| Compound | Case | Functional | Remark | Result |
|---|---|---|---|---|
| (101)-oriented α-cristobalite SiO2 with 4.9 × 10¹⁴ surface Si-CH3 groups/cm² | N atom (in C2H6N; bonded to 2 C, and to Si of the surface) of reacted Sn(NMe2)4 (split into C7H21N3Sn (with CH3 from the slab, with no bond to the surface) and C2H6N (on Si)), adsorption density 0.61 nm⁻² | r2SCAN ΔSCF on r2SCAN+rVV10 geometries | not checked against measurements; other products may be lower | N 1s core-level shift relative to N bonded to 2 C and Sn in gas-phase Sn(NMe2)4 -0.24 eV; initial-state term of the nitrogen 1s core-level shift (CLS), taking nitrogen bonded to 2 C and Sn in an isolated Sn[N(CH₃)₂]₄ molecule as zero -0.06 eV; final-state (screening) part of the N 1s shift (relative to N bonded to 2 C and Sn in gaseous Sn(NMe2)4) -0.18 eV |
| Si3N4/Al0.25Ga0.75N stack with interfaces on the polar Al0.25Ga0.75N faces | N atom (bonded to 2 Al at 1.90 to 1.91 Å and 2 Ga at 1.95 to 1.97 Å; 6.0 Å into the Al0.25Ga0.75N from the interface at the N face (000-1) of Al0.25Ga0.75N) in a stack | HSE06 ΔSCF | atoms' shifts narrowly missed their lab check; one small model of the interface | nitrogen 1s binding energy minus its average over the interior of the Al0.25Ga0.75N -0.09 eV |